Calculations on trigonal GaBP$_{2}$ in P3m1, No. 156 (+1% biaxial strain in the (0001) plane) with DFT (PBE) yield an energy relative to the unstrained cell of 2.451 meV/atom and a mean in-plane stress, positive in tension of 2.386 GPa.

With CHGNet 0.3.0 (machine-learned potential), we obtain for 3C-SiC in F-43m (+1.5% uniaxial strain along [111]) an energy relative to the unstrained cell of 1.425 meV/atom and a uniaxial stress, positive in tension of 2.892 GPa.

Calculations on ZrW2 in Fd-3m (-1% biaxial strain in the (110) plane) with EAM (force field) yield an energy relative to the unstrained cell of 4.419 meV/atom and a mean in-plane stress, positive in tension of -3.864 GPa.

With LCBOP (force field), we obtain for diamond (C) (+1.6% biaxial strain in the (001) plane, other dimensions held) an energy relative to the unstrained cell of 10.28 meV/atom and a mean in-plane stress, positive in tension of 17.42 GPa.